DFT results

We ran HSE06 on AlK2RbP2 [#72] and found that its calculated least direct gap is 1.39 eV and its calculated band gap with spin-orbit coupling is 1.39 eV.